First-principles data

r2SCAN on HSE06 geometries gives a Mg-for-Si substitution complexed with a B-for-C substitution (Mg(Si)–B(C)) in 4H-carborundum (P63mc, #186) (4H polytype, charge -2, spin 1/2, on the quasi-cubic site of C and the quasi-cubic site of Si, about C3v symmetry, nucleus: Si with 4 C at 1.82 to 1.91 Å, 4.95 Å from the atom with the most spin, mean of 3 alike) (remark: the isotropic part lacks core polarization) an isotropic ²⁹Si hyperfine coupling a of -3.12 MHz and an axial ²⁹Si hyperfine coupling b (A∥ = a + 2b) of -0.81 MHz.